Q: What does HSE06-D3(BJ) on r²SCAN+rVV10 geometries give for a bilayer of α-In2Se3-type Al2Se3 (fourfold side down) in AbBcA CbBaC stacking (stacking written from the bottom layer up, anion sites capitalized) (remark: not checked against measurements; sensitive to the layer spacing, which this method didn't relax)?
A: The energy relative to the AbBcA BaAcB stacking is 2.38 meV per unit cell.

Q: What does rev-vdW-DF2 give for a bilayer of GaSe-type GaInS2 (S-Ga-In-S from the bottom) on GaSe in AbbA BaaB stacking (stacking sequence read from the bottom up, capital letters denote anions, lattice-matched by strain) (remark: not checked against measurements)?
A: The computed energy band gap is 1.26 eV.

Q: What does ωB97M-V//r²SCAN+rVV10 give for the etch step (*N)2SiF2 + HF(g) + NH3(g) → (*N)SiF3 + *NH + NH3(g) (HF breaking the Si-N back bond, with NH3 as the proton's relay; once the site has reacted with 1 HF; the site also has a dative bond to *NH2) on β-Si3N4(0001) terminated with 6.0 NH2/nm² and 6.0 NH/nm² (1.50 nm² supercell) (remark: not checked against measurements; other bonds change too)?
A: The reaction energy ΔE = E(separated products) − E(separated reactants), best site found is -1.59 eV.

Task: estimate the GGA-PBEsol result for a single Hf atom adsorbed on Al(100) (remark: the same calculation in r2SCAN+rVV10 missed its lab check on metal adatoms).
Answer: adatom binding energy relative to the free atom (negative = bound) -5.214 eV

Q: What does rev-vdW-DF2//r²SCAN+rVV10 give for the reaction O-H* + O-Zn(OH)* → (O)2Zn* + H2O (condensation; following O-H* + ZnMe2 → O-ZnMe* + CH4 and then O-ZnMe* + H2O → O-Zn(OH)* + CH4; the grafted Zn is bonded to one O and two OH of the surface) on α-Al2O3(0001) hydroxylated to 15.3 bridging OH/nm² (cell area 1.37 nm²) (remark: not checked against measurements; the path ends above the lowest product, and the step's own rise may be far lower)?
A: The overall barrier E_b (biggest climb from any state to a downstream state, up to and including desorption) is 2.12 eV.

Task: estimate the RPBE on rescaled r²SCAN geometries result for F bound to a monovacancy in Zr (space group P6_3/mmc) (F adjacent to 5 Zr) (remark: not checked against measurements).
Answer: interstitial F–vacancy binding energy without zero-point correction (positive = attractive) 0.60 eV and F–vacancy binding energy (relative to interstitial F, positive for attraction, with r2SCAN ZPE correction) 0.60 eV

Task: estimate the DD-RSH-CAM result for Co on Cd's site in zinc-blende CdTe (space group F-43m).
Answer: nearest-neighbour Co–Te distance, charge state 0 2.72 Å and magnitude of the Co displacement from its lattice site for defect charge 0 0.05 Å

Task: estimate the PBEsol on r²SCAN geometries result for a Zn interstitial in Ti2AlC (space group P6_3/mmc) (remark: not checked against measurements).
Answer: solution energy of Zn relative to bulk Zn 0.47 eV

Task: estimate the r2SCAN meta-GGA result for N on S's site next to interstitial H in 2H-WS2 (space group P63/mmc) (2H polytype, at the measured lattice, charge 0, C3v symmetry, atom: the defect's H, with 1 N as neighbours).
Answer: largest principal self-force constant with all other atoms frozen 41.5 eV/Å², self-force constant along the middle principal axis with the rest of the lattice frozen 2.85 eV/Å², on-site force constant along the softest direction (all other atoms fixed) 2.81 eV/Å² and ΔZPE (H − D, harmonic approximation) 90 meV

Q: What does HSE06-D3(BJ)//r²SCAN+rVV10 give for the reaction Sb(CH3)3(g) → Sb(CH3)2* + CH3* (dissociative adsorption) at the two atoms of one dimer (bare Ge and bare Ge) on otherwise H-covered Ge(001)-2×1 (2.56 nm² cell) (remark: not checked against measurements)?
A: The E_ads of the unreacted molecule (negative = bound) is -1.70 eV and the ΔE_rxn from the separated reactants to the product, at the most favourable site found is -2.60 eV.

Q: What does r²SCAN+rVV10 give for a single N atom adsorbed on Hf(0001) (remark: this method missed its lab check on barriers; the program warned about an electronic state; the slab's magnetism may be an artefact)?
A: The E_a for hopping along the fast-diffusion direction is 1.094 eV.

Q: What does rev-vdW-DF2 give for adsorbed Ni(CO)4 splitting into adsorbed Ni(CO)3 and adsorbed CO on the Si-terminated (111) facet of NiSi2, precovered with 5.2 CH3 nm⁻² (supercell area of 1.15 nm²) (remark: this method missed its lab check on clean surfaces' barriers; any barrier to entering the layer is left out)?
A: The E_TS − E(gas-phase reactant) is 0.19 eV.

Q: What does r²SCAN+rVV10//rev-vdW-DF2 give for CH2CNCH on the Co/Si-terminated (110) surface of CoSi2 (remark: the same calculation in rev-vdW-DF2 missed its lab check)?
A: The formation energy taking CH4(g), NH3(g) and H2(g) as reference states is 4.10 eV.

Q: What does RPBE//r²SCAN+rVV10 give for the etch step H(g) → H (on its neighbour O), with none of the surface's bonds parted, though O-Si is stretched to 2.3 Å (the first reaction of H• near the Si-O back bond of (*O)2(*S)SiF; S in place of one of the site's O neighbours) on α-cristobalite SiO2(101) with a single-silanol density of 4.9 × 10^14 cm⁻² (1.63 nm² supercell) (remark: r2SCAN+rVV10 missed its lab check on barriers; another bond may react more easily; semilocal DFT tends to lower or remove radicals' barriers)?
A: The intrinsic activation energy (relative to the adsorbed reactant) is 1.44 eV, the relative energy of the transition state, with the separated reactants as zero is 1.50 eV, the E_b,rev is 0.66 eV and the overall activation barrier (maximum energy increase from any state to a subsequent one) is 1.50 eV.

Task: estimate the HSE06 on r²SCAN geometries result for a Zn atom (with a share of the trapped electrons; neighbours O at 1.89 and 2.11 Å; nearest metal Zn at 2.40 Å; 4.18 Å from the defect) at interstitial H (charge -1; as a hydroxyl; nearest metals Zn at 2.3 Å, Zn at 2.3 Å, Ga at 2.4 Å, Zn at 2.4 Å and Zn at 2.6 Å) in gallium zinc oxide (amorphous, 1 Ga per 5 Zn) (remark: such values missed their lab check; a learned potential made the glass; it may ionize in a larger cell; metals trap two of the electrons, and in HSE06 such forms are almost never as stable as charge +1; the sign means little, as η is near 1).
Answer: ⁶⁷Zn quadrupolar coupling constant C_Q -44.4 MHz and η (EFG) 0.88

Task: estimate the ωB97M-V//ωB97X-D3(BJ) result for the gas-phase ion-pair formation e⁻ + BMe2(tBu) → BMe2⁺ + tBu⁻ + e⁻ (remark: not checked against measurements).
Answer: 0 K thermochemical threshold energy 10.03 eV

Task: estimate the ωB97X-D3(BJ) result for the reactant complex of the gas-phase reaction Mo(N(CH3)2)4 + C6H5OH → Mo(OC6H5)(N(CH3)2)3 + HN(CH3)2 (singlet; second reactant: a molecular model of a phenolic hydroxyl; surface modeled: an oxidised carbon mask, or a resist).
Answer: d(H–N) for the bond formed by the reaction 1.83 Å and Mayer bond order (MBO) of the H–N bond created during the reaction 0.07

Task: estimate the r²SCAN-D4//ωB97X-D3(BJ) result for the gas-phase addition Mo((CH3)3CN)2Cl2 + NH3 → Mo((CH3)3CNH)((CH3)3CN)(NH2)Cl2 (remark: not checked against measurements).
Answer: enthalpy barrier at 298 K with respect to the free reactants on the singlet potential energy surface 70.1 kJ/mol

Q: What does LAK on r²SCAN geometries give for a Ga atom (bonded to 4 O; 3.38 Å from the defect) at an O vacancy (charge +2; the missing O was bonded to 3 Ga; nearest metals Ga at 1.7 Å, Ga at 2.4 Å, Ga at 2.7 Å, Ga at 2.9 Å and Ga at 3.2 Å) in gallium zinc oxide (amorphous, 5 Ga per 1 Zn) (remark: such values missed their lab check; a learned potential made the glass)?
A: The ⁷¹Ga quadrupole coupling C_Q (eQV_zz/h) is 13.7 MHz.

Q: What does r²SCAN molecular dynamics give for one impact of a neutral 25 eV Ar atom on initially bare monoclinic HfO2(-111), after adding 5.3 HF per nm² (normal incidence, impact line 1.68 Å from a H atom 0.8 Å below the top and 1.51 Å from an O atom 1.7 Å below the top, slab at 0 K) (remark: the total energy wasn't well conserved; one trajectory, not a mean)?
A: The final kinetic energy E_k of the atoms left behind after a 297 fs simulation is 4.96 eV, the ΔE_pot at end of run (297 fs) is 6.85 eV and the energy dissipated by the damping representing the surrounding solid by the end of the 297 fs run is 3.23 eV.

Q: What does HSE06 ΔSCF give for an O atom (bonded to 2 Si at 1.62 to 1.63 Å with an angle of 122°; 5.1 Å from the defect's centre; 4.5 Å into the amorphous Si4O5N2 from the other interface) at an O vacancy with added 2 F (charge 0; 1.5 Å into the amorphous Si4O5N2 from the interface) in a stack of Si4O5N2 on Si(001) (remark: atoms' shifts narrowly missed their lab check; one small model of the interface)?
A: The oxygen 1s binding energy minus its average over the interior of the amorphous Si4O5N2 lacking the defect is -0.29 eV.

Task: estimate the DD-r²SCAN result for a Fe-on-Y substitution in cubic Y2O3 (space group Ia-3) (Y site with 6 O ligands, mean bond length 2.28 Å, net spin moment 5 μB when the charge is 0 and 4 μB when it is -1) (remark: the host also self-traps holes; such barriers missed their lab check, and real ones can be far lower).
Answer: classical hole-capture energy barrier from the crossing of the configuration-coordinate curves, initial charge -1 1.60 eV and Marcus barrier for valence-band hole capture by the -1 charge state 1.49 eV

Task: estimate the PBEsol + non-self-consistent spin-orbit coupling on rescaled r²SCAN geometries result for an isolated 1.19 nm thick (111) slab of Au (space group Fm-3m) (5-atomic-layer slab, ordered O adsorption on the top side at a coverage of 6.8 × 10¹⁴ atoms/cm², conduction along [10-1] at 300 K) (remark: not checked against measurements; partly reconstructed from the ideal cut).
Answer: ballistic conductance per unit width for a Fermi level shift of -0.2 eV 9.05 G₀/nm, ballistic conductance per unit width for a Fermi level shift of -0.1 eV 8.79 G₀/nm, ballistic conductance per unit width for a Fermi level shift of +0.1 eV 8.45 G₀/nm and ballistic conductance per unit width for a Fermi level shift of +0.2 eV 8.49 G₀/nm

Q: What does DD-PBE0 on HSE06 geometries give for a Zn-on-Ge substitution in rutile GeO2 (space group P4_2/mnm) (charge 0, spin 1, about Cs symmetry, nucleus: O with 2 Ge at 1.81 to 1.83 Å and 1 Zn at 1.95 Å, 4.04 Å from the atom with the most spin)?
A: The ¹⁷O isotropic hyperfine coupling constant is -4.62 MHz, the electron–nuclear dipolar coupling constant T for ¹⁷O (A∥ = A_iso + 2T) is -5.80 MHz, the nuclear quadrupole coupling constant of ¹⁷O is 7.47 MHz and the site spin magnetisation (Voronoi-cell integration) is 0.064 electrons.

Q: What does transition-state theory on rev-vdW-DF2//r²SCAN+rVV10 give for the reaction H2(g) + CH3* → H* + CH4(g) (exchange with a surface group; the molecule's H atom bonds to the surface group's C atom, and the rest of the molecule stays on the surface) at a surface In atom on otherwise bare InSb(110) (adjacent Sb-H group, surface supercell of 1.80 nm²) (remark: not checked against measurements)?
A: The log10 of the reaction rate per free site in s⁻¹ from the gas at 1 Torr and 300 °C is -7.9, the log10 of the reaction rate per free site in s⁻¹ from the gas at 1 Torr and 400 °C is -6.3 and the log10 of the reaction rate per free site in s⁻¹ from the gas at 1 Torr and 500 °C is -5.1.

Q: What does TASK give for an oxygen vacancy near the a-SiO2/β-Ga2O3(-201) interface (β-Ga2O3 side of interface 1, 6.1 Å deep, site bound to 4 Ga atoms) (remark: one site in one model; a metastable level in HSE06; not converged with the cell's size; the same calculation in HSE06 missed its lab check)?
A: The charge transition level (CTL) +2/+1 with the β-Ga2O3 VBM set to zero is 3.32 eV.

Task: estimate the r²SCAN+rVV10 result for (111)-oriented polar orthorhombic HfO2 (space group Pca2_1) between short-circuited (0001)-oriented ruthenium electrodes (6 cation planes thick, hcp Ru strained to fit the film, abrupt single-domain model, polarization counted from cubic fluorite, with 1/2 O removed for each outermost cation at its top interface, polarized toward the top interface) (remark: not checked against measurements).
Answer: change in electron barrier height at the top interface relative to the stoichiometric interface -0.49 eV

Q: What does rev-vdW-DF2 give for OH on S's site in free-standing monolayer PdS2 (pentagonal) (remark: a lower bound, as the guest's own compounds aren't counted; not checked against measurements)?
A: The zero-charge formation energy under sulfur-rich conditions, with oxygen from O2 gas and hydrogen from H2 gas is -0.34 eV and the zero-charge formation energy under palladium-rich conditions, with oxygen from O2 gas and hydrogen from H2 gas is -0.63 eV.

Q: What does r2SCAN meta-GGA give for an Er-on-Al substitution in ordered Sc0.125Al0.875N (space group Cm) (ordered-alloy cell, site 2a, N coordination number 4, mean interatomic distance to these N atoms 1.91 Å) (remark: this charge state isn't settled)?
A: The nearest-neighbour Er–N distance, charge state +1 is 2.14 Å and the magnitude of the Er displacement from its lattice site for defect charge +1 is 0.14 Å.

Q: What does harmonic transition-state theory on RPBE//rev-vdW-DF2 give for the decomposition of surface-bound IrF6 to surface-bound IrF5 and F on Ir(211) with 7.3 coadsorbed CO per nm² (supercell area of 1.09 nm²) (remark: the layer has a lower arrangement that the search missed; the barrier may be too high, as the path starts above the reactants' lowest state; the layer rearranges into a higher form than its reference, and a lower one may exist; any barrier to entering the layer is left out; may be too fast, as any rise to the separated fragments isn't counted)?
A: The base-10 logarithm of the reaction probability per incident gas molecule at 300 °C, if not blocked by the layer is -5.9.

Q: What does GGA-PBEsol give for anatase TiO2 with 2 Y for Ti and 1 Mo for Ti in 16 formula units (lowest arrangement found, stress-free, space group P1, the ideal anatase cell's axes a ≤ b, single domain at 0 K and fixed strain) (remark: the same calculation in r2SCAN+rVV10 missed its lab check; the cell is polar, so this may be a frozen ferroelectric's response)?
A: The orientationally averaged static dielectric constant is 40.5, the static ε_r (E ∥ a) is 47.2, the zero-frequency dielectric constant for E ∥ b is 50.2 and the static relative permittivity along the c axis is 23.9.

Q: What does RPBE//rev-vdW-DF2 give for the reaction SiFCH3* → SiCH3* + F* on Si-terminated ZrSi2(021) (axes c < a < b) (remark: not checked against measurements)?
A: The reaction energy for separately adsorbed reactants and products is -0.24 eV.